Formula; Space group; System; Theory; Work function [eV]
(001)-oriented Pd₂Te surface; I4/mmm, #139; thickness t = 4.1 Å; r2SCAN+rVV10; 4.2
(101)-oriented SrNi₄Ga₂ surface; I4/mcm, #140; thickness t = 7.9 Å; HSE06; 3.3